First-principles data

| crystal | symmetry | functional | remark | total magnetic moment per atom [μB per atom] |
|---|---|---|---|---|
| SnCdLaSb | P4/nmm | r2SCAN | - | 0.00 |
| rock salt DyS | - | r2SCAN | 4f moments left out | 0.00 |
| CsB₂C₄ | P6̄m2 | r2SCAN | - | 0.00 |
| TaZrLaO₆ | P321 | r2SCAN | - | 0.00 |
| post-perovskite ZnNaF₃ | Cmcm | r2SCAN | - | 0.00 |
| chalcopyrite AgGaSe2 | I-42d | HSE06 | - | 0.00 |
| ZnSi₃As₂ | I4̄m2 | r2SCAN+D4 | - | 0.00 |
| Na4In2H | Pmmn | r2SCAN+rVV10 | - | 0.00 |
| Na2BaSnS4 | I-42d | r2SCAN | - | 0.00 |
| LiBaBi | P63/mmc | r2SCAN+rVV10 | - | 0.00 |
| Sb2SiPO8Te(PO4) | P21/m | r2SCAN+rVV10 | - | 0.00 |
| KCsCl₂F₂ | I4mm | r2SCAN | - | 0.00 |
| PbGe2Br6 | P-31m | r2SCAN+rVV10 | - | 0.00 |
| Sc₂AlO₆B | C2/m | PBEsol | - | 0.00 |
| PdMgNaH₆ | F4̄3m | r2SCAN | - | 0.00 |
| Cs₂Te | Fm3̄m | r2SCAN+rVV10 | - | 0.00 |